Calculated properties

Calculations on PbBe2SiP4 (No. 82) (lattice parameters set to Be2GeSiP4 values) with r²SCAN yield a mean distance to the nearest neighbour of 2.168 Å and a mean distance from the Pb site to its 4 nearest neighbours of 2.510 Å.

Calculations on full-Heusler SnPd2Lu (lattice parameters set to ScPd2Sn values) with r²SCAN yield a mean distance to the nearest neighbour of 2.832 Å and a mean distance from the Lu site to its 8 nearest neighbours of 2.832 Å.

Calculations on NbPbP2O8 (No. 12) (lattice parameters set to BaNbP2O8 values) with r²SCAN yield a mean distance to the nearest neighbour of 1.672 Å and a mean distance from the Pb site to its 6 nearest neighbours of 2.751 Å.

Calculations on titanium triselenide (No. 11) (shear strain of +1.2% between the [010] and [100] directions) with r2SCAN+D3(BJ) yield a mean distance to the nearest neighbour of 2.452 Å, a shortest distance from Ti to its first shell of neighbours of 2.588 Å and a longest distance from Ti to its first shell of neighbours of 2.842 Å.